Q: What does r2SCAN + spin-orbit coupling give for ordered Cs0.4Na0.6H (C2/m)?
A: The SOC-induced valence-band spin splitting is 0.00 meV, the linear-in-k valence-band spin-splitting parameter is 0.00 eV Å, the magnitude of the conduction-band spin splitting is 0.00 meV and the conduction-band spin-splitting coefficient α is 0.00 eV Å.

Q: What does r2SCAN + spin-orbit coupling give for RaSrSiS4 (P2_1/m)?
A: The SOC-induced valence-band spin splitting is 0.00 meV, the linear-in-k valence-band spin-splitting parameter is 0.00 eV Å, the magnitude of the conduction-band spin splitting is 0.00 meV and the conduction-band spin-splitting coefficient α is 0.00 eV Å.

Q: What does r2SCAN + spin-orbit coupling give for C2H3ON5 (P2_1/m)?
A: The SOC-induced valence-band spin splitting is 0.00 meV, the linear-in-k valence-band spin-splitting parameter is 0.00 eV Å, the magnitude of the conduction-band spin splitting is 0.00 meV and the conduction-band spin-splitting coefficient α is 0.00 eV Å.

Task: estimate the r2SCAN + spin-orbit coupling result for C4H14CdCl4N2 (P2_1/c).
Answer: SOC-induced valence-band spin splitting 0.00 meV, linear-in-k valence-band spin-splitting parameter 0.00 eV Å, magnitude of the conduction-band spin splitting 0.00 meV and conduction-band spin-splitting coefficient α 0.00 eV Å

Q: What does r2SCAN + spin-orbit coupling give for Ba2CdSbP (P2_1/m)?
A: The SOC-induced valence-band spin splitting is 0.00 meV, the linear-in-k valence-band spin-splitting parameter is 0.00 eV Å, the magnitude of the conduction-band spin splitting is 0.00 meV and the conduction-band spin-splitting coefficient α is 0.00 eV Å.

Task: estimate the r2SCAN + spin-orbit coupling result for CsTl2NbS4 (I-42m).
Answer: SOC-induced valence-band spin splitting 0.00 meV, linear-in-k valence-band spin-splitting parameter 0.19 eV Å and magnitude of the conduction-band spin splitting 300 meV

Q: What does r2SCAN + spin-orbit coupling give for Sn2TeI2 (R-3m)?
A: The SOC-induced valence-band spin splitting is 0.00 meV, the linear-in-k valence-band spin-splitting parameter is 0.00 eV Å, the magnitude of the conduction-band spin splitting is 0.00 meV and the conduction-band spin-splitting coefficient α is 0.00 eV Å.

Task: estimate the r2SCAN + spin-orbit coupling result for CsCaAsS4 (P21/m).
Answer: SOC-induced valence-band spin splitting 0.00 meV, linear-in-k valence-band spin-splitting parameter 0.00 eV Å, magnitude of the conduction-band spin splitting 0.00 meV and conduction-band spin-splitting coefficient α 0.00 eV Å

Q: What does r2SCAN + spin-orbit coupling give for YAgMo2O8 (P-1)?
A: The SOC-induced valence-band spin splitting is 0.00 meV, the linear-in-k valence-band spin-splitting parameter is 0.00 eV Å, the magnitude of the conduction-band spin splitting is 0.00 meV and the conduction-band spin-splitting coefficient α is 0.00 eV Å.

Task: estimate the r2SCAN + spin-orbit coupling result for VRuAs (F-43m).
Answer: SOC-induced valence-band spin splitting 0.00 meV and magnitude of the conduction-band spin splitting 0.00 meV

Task: estimate the r2SCAN + spin-orbit coupling result for K2SnI4 (Cmmm).
Answer: SOC-induced valence-band spin splitting 0.00 meV, linear-in-k valence-band spin-splitting parameter 0.00 eV Å, magnitude of the conduction-band spin splitting 0.00 meV and conduction-band spin-splitting coefficient α 0.00 eV Å

Task: estimate the r2SCAN + spin-orbit coupling result for CuCdVO4 (Cmcm).
Answer: SOC-induced valence-band spin splitting 0.00 meV, linear-in-k valence-band spin-splitting parameter 0.00 eV Å, magnitude of the conduction-band spin splitting 0.00 meV and conduction-band spin-splitting coefficient α 0.00 eV Å

Q: What does r2SCAN + spin-orbit coupling give for Sc2O2S (P-3m1)?
A: The SOC-induced valence-band spin splitting is 0.00 meV, the linear-in-k valence-band spin-splitting parameter is 0.00 eV Å, the magnitude of the conduction-band spin splitting is 0.00 meV and the conduction-band spin-splitting coefficient α is 0.00 eV Å.

Task: estimate the r2SCAN + spin-orbit coupling result for Ca3Al2TiSi3O13F2 (P-1).
Answer: SOC-induced valence-band spin splitting 0.00 meV, linear-in-k valence-band spin-splitting parameter 0.00 eV Å, magnitude of the conduction-band spin splitting 0.00 meV and conduction-band spin-splitting coefficient α 0.00 eV Å

Task: estimate the r2SCAN + spin-orbit coupling result for C12H13NO (P2_1).
Answer: SOC-induced valence-band spin splitting 0.00 meV and magnitude of the conduction-band spin splitting 0.00 meV

Task: estimate the r2SCAN + spin-orbit coupling result for Fr3RbF4 (Cmmm).
Answer: SOC-induced valence-band spin splitting 0.00 meV, linear-in-k valence-band spin-splitting parameter 0.00 eV Å, magnitude of the conduction-band spin splitting 0.00 meV and conduction-band spin-splitting coefficient α 0.00 eV Å

Q: What does r2SCAN + spin-orbit coupling give for ordered Mg0.5Zn0.5O (P3m1)?
A: The SOC-induced valence-band spin splitting is 0.00 meV and the magnitude of the conduction-band spin splitting is 0.00 meV.

Q: What does r2SCAN + spin-orbit coupling give for Ba2UOsO8 (P-1)?
A: The SOC-induced valence-band spin splitting is 0.00 meV, the linear-in-k valence-band spin-splitting parameter is 0.00 eV Å, the magnitude of the conduction-band spin splitting is 0.00 meV and the conduction-band spin-splitting coefficient α is 0.00 eV Å.

Task: estimate the r2SCAN + spin-orbit coupling result for Na6PbI8 (Fm-3m).
Answer: SOC-induced valence-band spin splitting 0.00 meV, linear-in-k valence-band spin-splitting parameter 0.00 eV Å, magnitude of the conduction-band spin splitting 0.00 meV and conduction-band spin-splitting coefficient α 0.00 eV Å

Q: What does r2SCAN + spin-orbit coupling give for K3Mg2PaO6 (C2/m)?
A: The SOC-induced valence-band spin splitting is 0.00 meV, the linear-in-k valence-band spin-splitting parameter is 0.00 eV Å, the magnitude of the conduction-band spin splitting is 0.00 meV and the conduction-band spin-splitting coefficient α is 0.00 eV Å.

Q: What does r2SCAN + spin-orbit coupling give for Tl3AtF2 (P21/m)?
A: The SOC-induced valence-band spin splitting is 0.00 meV, the linear-in-k valence-band spin-splitting parameter is 0.00 eV Å, the magnitude of the conduction-band spin splitting is 0.00 meV and the conduction-band spin-splitting coefficient α is 0.00 eV Å.

Task: estimate the r2SCAN + spin-orbit coupling result for C6H20N3O8P (P2_1).
Answer: SOC-induced valence-band spin splitting 0.00 meV and magnitude of the conduction-band spin splitting 0.00 meV

Q: What does r2SCAN + spin-orbit coupling give for AgTaMoO6 (P-31c)?
A: The SOC-induced valence-band spin splitting is 0.00 meV, the linear-in-k valence-band spin-splitting parameter is 0.00 eV Å, the magnitude of the conduction-band spin splitting is 0.00 meV and the conduction-band spin-splitting coefficient α is 0.00 eV Å.

Q: What does r2SCAN + spin-orbit coupling give for C7H8AuBrN2 (P-1)?
A: The SOC-induced valence-band spin splitting is 0.00 meV, the linear-in-k valence-band spin-splitting parameter is 0.00 eV Å, the magnitude of the conduction-band spin splitting is 0.00 meV and the conduction-band spin-splitting coefficient α is 0.00 eV Å.